| Compound | Symmetry | System | Theory | Remark | Result |
|---|---|---|---|---|---|
| low quartz (SiO₂) | - | As_Si-B_Si, charge +1, spin 1/2, about C1 symmetry, nucleus: O with 1 B at 1.45 Å and 1 Si at 1.65 Å, 2.2 Å from the atom with the most spin | r2SCAN on HSE06 geometries | HSE06, which gave the structure, may spread the hole too far; in a test radical the isotropic part was over 25% off the all-electron value | isotropic hyperfine interaction with the oxygen-17 nucleus -46.8 MHz; ¹⁷O anisotropic hfi parameter (A∥ − a)/2 -60.8 MHz |
| monoclinic HfO2 | P21/c | In on Hf's site next to a vacancy of O, charge 0, spin 1/2, on the O site with 3 Hf at a mean 2.08 Å, about C1 symmetry, nucleus: O with 4 Hf at 2.13 to 2.32 Å, 4.11 Å from the atom with the most spin | PBEsol on HSE06 geometries | this charge is never the stable one | isotropic hyperfine interaction with the oxygen-17 nucleus -12.8 MHz; ¹⁷O anisotropic hfi parameter (A∥ − a)/2 -3.51 MHz; ¹⁷O C_Q -0.89 MHz; spin density integrated over the atom's Voronoi cell 0.053 electrons |